| Formula | Space group | System | Functional | Result |
|---|---|---|---|---|
| MgAuGa (20-21) | #189 | - | r²SCAN | surface formation energy 1.0 J m-2 |
| Ba₄Al₆O₁₂(O₂) | #36 | - | DD-r2SCANH with spin-orbit coupling | calculated electronic band gap 5.1 eV |
| Ra2PO2N2H | P212121 | - | r2SCAN+D4 | bulk modulus B0 72 GPa |
| ScAlSiTe | #164 | - | r2SCAN+rVV10 | D_calc 4.01 g/cm3; decomposition energy (negative if stable) 102 meV per atom; atomisation energy per atom 4.48 eV/atom; electronic density of states at the Fermi level N(EF) 0.20 per eV per atom |
| Sn(OH)F₃ | #11 | - | r2SCAN+rVV10 | formation energy -2.1 eV/atom |
| ScBO3 | C2/c | - | r²SCAN | formation energy -3.2 eV/atom |
| ScAg₃Hg₂ (10-1) | #11 | - | r²SCAN | vacuum work function 4.3 eV |
| Ti4NiCd4 | I4/mmm | (001) surface | r²SCAN | r2SCAN-calculated oxygen adsorption energy ΔE_O 0.67 eV |